Within PET-OMAD-S (machine-learned potential), MgAl (space group Imma) is found to have an energy relative to the ordered R$\bar{3}$m structure of -14.73 meV atom⁻¹.
Nb$_{2}$CN (space group Fd$\bar{3}$m) was studied in PET-OMat-S (machine-learned potential), where its energy relative to the ordered R$\bar{3}$m structure equals 0.720 meV atom⁻¹.